First-principles data

BPSG oxide with atomic ratios B/Si = 3/14 and P/Si = 2/14 (simulation cell Si28B6P4O75), reaction P-O + NH3 → P-NH2 + H-O of one molecule with one P-O bond, at one 1.58 Å bond picked for a low transition state and for a low product, with the attacked P bonded to 4 O, and the leaving O to 1 P and 1 Si at an angle of 122° to the bond, with the molecule beside it, before it reacts by r2SCAN+rVV10 (remark: the glass is a bond-switching model; other bonds change too) → Bader charge of the attacked P 3.74 e, Bader charge of the leaving O -1.59 e, Bader charge of the molecule's N -1.34 e, Bader charge of the transferred H 0.49 e
phosphosilicate glass (PSG) with P:Si = 1:8 (Si32P4O74 model), reaction P-O + NH3 → P-NH2 + H-O of one molecule with one P-O bond, transition state for one 1.58 Å P–O bond chosen for a low TS energy, attacked P bonded to 4 O, leaving O bonded to 2 P with a bond angle of 132° by r2SCAN+rVV10 (remark: the glass is a bond-switching model) → Bader charge of the attacked P 3.62 e, Bader charge of the leaving O -1.47 e, Bader charge of the molecule's N -1.44 e, Bader charge of the transferred H 0.53 e